Si dangling bond (backed by three O) with B in place of the Si near the interface of SiO2 on Si(001), 3.1 Å into the amorphous SiO2 from interface 1
functional: HISS
remark: one site in one model; shallow levels aren't counted
stable charge q for EV ≤ EF ≤ EC of Si: 0.00 e